When a neutral Br-on-S antisite (3-fold site) in MgMnBi2S4Br2 (C2/m) (30-atom cell) is calculated with PBEsol+DMFT (remark: not the ground state), the largest screened d-shell local moment in the paramagnetic phase is 4.804 Bohr magnetons and the max. instantaneous d moment is 4.825 Bohr magnetons.
When tetragonal MgCs2Br4(100) surface (I4/mmm, No. 139) (10.7 Å film) is calculated with r²SCAN, the EA is 1.5 eV.
When a neutral Sn antisite on the Si site in tetragonal SnGeSi2O8 (P-4, No. 81) (24-atom cell) is calculated with TASK, the calculated maximum gap around the Fermi energy is 5.272 eV and the calculated electronic gap between occupied and empty levels is 5.272 eV.
We ran HSE06 on a neutral Au antisite on the Pd site in hexagonal Au2Pd3Sr (P6/mmm, No. 191) (36-atom cell) and found that its density of states N(E) averaged over approximately E_F ± 0.4 eV is 0.305 states/eV per atom.
We ran PBEsol on tetragonal CrW4Ta3 (P4/mmm, No. 123) and found that its bulk modulus B_0 is 271 GPa.
When tetragonal Mn4CrNb5(110) surface (P4/mmm, No. 123) (6.4 Å film) is calculated with HSE12, the magnetic moment per atom is 0.8 μB/atom.
We ran PBEsol on orthorhombic In2AuYb(001) surface (Cmcm, No. 63) (11.3 Å film) and found that its workfunction is 4.1 eV.
When monoclinic NiZr2GeSi (C2/m, No. 12) is calculated with SevenNet-l3i5 (machine-learned potential), the ΔE_f is -0.9 eV/atom.
When orthorhombic Zn2CuPd6 (Fmmm, No. 69) is calculated with r²SCAN, the density of states N(E) averaged over approximately E_F ± 0.4 eV is 0.570 states/eV per atom.
We ran HSE12s on substitutional F on the S site (site 1 of 3) in monoclinic MoTaS3Se (Cm, No. 8) (1 in 18) and found that its density of states N(E) averaged over approximately E_F ± 0.4 eV is 0.343 states/eV per atom.
We ran PBEsol on Ni substituting for Fe in Cu3FeS4 (I-42m) (1 in 4) and found that its density of states N(E) averaged over approximately E_F ± 0.4 eV is 0.666 states/eV per atom, its degree of spin polarisation around E_F is 10.53 %, its net spin magnetisation per cell is 7.902 Bohr magnetons and its largest single-site spin moment (m_max) is 2.372 Bohr magnetons.
We ran revTPSS on tetragonal Ba2HFBr2 (P-4m2, No. 115) and found that its calculated maximum gap around the Fermi energy is 4.127 eV and its calculated electronic gap between occupied and empty levels is 4.127 eV.